First-principles data

- Fe3Al2 (0 1 0) (#43), 9.2 Å slab: MACE-MPA-0 (machine-learned potential) surface energy σ 1.99 J m⁻²